First-principles data

| Compound | Symmetry | System | Theory | Remark | Formation energy [eV per atom] |
|---|---|---|---|---|---|
| Pb3Sn3S3Te2Se | Cm, no. 8 | - | r2SCAN+rVV10 | - | -0.5 |
| ZrCuSiP | P4/nmm, no. 129 | - | DFT-PBEsol | - | -0.8 |
| InAl4P3As2 | R3m | - | DFT-PBE | - | -0.5 |
| Hg2ZnS2Se | P3m1, no. 156 | - | DFT-PBE | doubtful | -0.3 |
| Au2CuSn3 | Cmc2_1, no. 36 | - | DFT-PBEsol | - | -0.1 |
| ordered CuBr0.25Cl0.75 | P-43m, no. 215 | - | DFT (LDA) | - | -0.5 |
| Ga5AlN6 | P31m, no. 157 | - | DFT-PBEsol | - | -0.8 |
| BaZrAl4Si3Ge | Pm, no. 6 | - | vdW-DF-C09 | - | -0.3 |
| PbSnSSe | R3m, no. 160 | - | DFT-PBE | doubtful: it includes the strain energy of another functional's geometry | -0.5 |
| GeSb2STe3 | R3m, no. 160 | isolated sheet, 1L nanosheet | DFT (LDA) | - | -0.1 |
| Ta2TiGe2Si4 | C222, no. 21 | - | optB88-vdW | - | -0.3 |
| MgCdSi2As4 | I-4, no. 82 | - | SevenNet-0 (machine-learned potential) | - | -0.2 |
| Si2C | Imm2, no. 44 | - | PET-MAD-S 1.6 (machine-learned potential) | - | 0.1 |
| WMoGeSi3 | P4mm, no. 99 | - | PET-OMat-S (machine-learned potential) | - | -0.3 |
| Ga2AlInO6 | R3, no. 146 | - | DFT-PBEsol | - | -2.1 |
| SnGe2SiO8 | Pm | - | r2SCAN+rVV10 | doubtful: it includes the strain energy of another functional's geometry | -2.1 |
| Se7S | Cm | - | PBE+D3(BJ) | - | 0.1 |
| zinc-blende Si0.5Sn0.5 | - | - | PET-OMAD-S (machine-learned potential) | - | 0.1 |
| ordered TaAs0.5P0.5 | Imm2, no. 44 | - | PET-OMAD-S (machine-learned potential) | - | -0.8 |
| PtAu | P-6m2, no. 187 | - | DFT-PBEsol | - | 0.1 |
| Li6VPO8 | Pm, no. 6 | - | DFT-PBEsol | - | -2.5 |
| half-Heusler ScAuSn | F-43m, no. 216 | - | vdW-DF-C09 | doubtful: it includes the strain energy of another functional's geometry | -0.8 |
| Sc2Te3 | R-3m, no. 166 | isolated sheet, 1L nanosheet | DFT (LDA) | doubtful: it includes the strain energy of another functional's geometry | -1.2 |
| FePtPdNi | Pmmm, no. 47 | - | MACE-MPA-0 (machine-learned potential) | - | -0.1 |